Simulation summary

According to r2SCAN+U+rVV10, K$_3$CrCl$_5$ (C2/c) (remark: the magnetic order is undecided) has a net magnetic moment μ of 0.44 μ_B/atom.